Computed values

| Crystal | Case | Theory | Remark | Effective activation Gibbs energy at 25 °C (maximum rise above the lowest preceding minimum, reactants included) [kJ mol⁻¹] | Decadic logarithm of the Eyring–Polanyi rate per bond in s⁻¹ at 25 °C with etchant at 1 mol dm⁻³ |
|---|---|---|---|---|---|
| aqueous cleavage of the Sn-O bond of Sn(CH3)(OH)2-OSn(OH)2CH3 (a cluster model of a tin-oxo resist) by F⁻ | extra explicit waters: 3, etchant: 1 M, path: new group binds to the metal first | LC-ωPBE-D3(BJ)/SMD//B3LYP-D4 | this method missed its lab check; the metal has fewer neighbors than in many solids, so may react far more easily than its film; the metal may hold too few waters; ωB97M-V's barriers on metals are below measured ones; forms with a further bridge, which can be much lower, were left out | 28.7 | 7.8 |